crystal	space group	case	theory	remark	isotropic hyperfine coupling constant a_iso for ¹¹⁵In [MHz]	b(¹¹⁵In) (A∥ = a + 2b) [MHz]
bixbyite In2O3	Ia-3	Ca on In's site, charge 0, spin 1/2, on the In site with 6 O at a mean 2.18 Å, about C1 symmetry, nucleus: In with 6 O at 2.12 to 2.24 Å, 2.23 Å from the atom with the most spin	r2SCAN on HSE06 geometries	a lower, rearranged state exists; the isotropic part lacks core polarization	-68.3	-2.79
InGaZnO4	P2/m	Ir_Ga center, Ga and Zn ordered in rows, charge +3, spin 1/2, about Cs symmetry, nucleus: In with 6 O at 2.12 to 2.31 Å, 3.71 Å from the atom with the most spin, mean of 2 alike	DD-PBE0 on HSE06 geometries	the isotropic part lacks core polarization	-40.7	2.37